| Compound | Symmetry | System | Functional | Remark | Result | expt. |
|---|---|---|---|---|---|---|
| InBi2ScO6 | R3 | - | PBEsol | - | E_f -1.93 eV/atom | - |
| W2Ta2S7Se | P3m1 | - | rVV10 | - | bulk modulus B 50 GPa | - |
| Mo4CrNb3 | P4/mmm | in the Nb3TiMo4 lattice | PBEsol | without LO-TO splitting | ω_max(Γ) 292 cm^-1 | - |
| Mg2Ge2PBi3 | C2 | +6.75% shear, axes [001] and [010] | SOGGA | doubtful: differences from other cells or methods may come from unequal k-meshes, smearings or other settings; without LO-TO splitting | ω_max(Γ) 346 cm^-1 | - |
| LiY3La2S8 | P1 | - | PBEsol | - | average electron effective mass 0.57 mₑ | - |
| Li2O | Fm-3m | +6.75% shear strain between [001] and [110] | HSE06+BSE | - | binding energy E_b of the lowest-energy direct exciton 0.939 eV; energy of the lowest optically active exciton 6.098 eV; RI at 589 nm (incl. excitons) 1.824 | unstrained Li2O (antifluorite (C1), Fm-3m): refractive index = 1.644 (at 589 nm) |
| KRbO2 | C2/c | [001] axis strained uniaxially by +1.5% | PBEsol | - | V/N 20.2 Å³ per atom | - |
| Al3RhIr2 | Cmmm | (001) plane strained biaxially by +2% | r²SCAN | - | V/N 13.7 Å³ per atom | - |